Computed values

Q: What does r2SCAN give for RuOF2 (P6/mmm)?
A: The magnetization M is 0.00 μ_B/atom.

Task: estimate the r2SCAN result for Ra2CeOsO6 (No. 166) (remark: the magnetic order is undecided).
Answer: magnetization M 0.00 μ_B/atom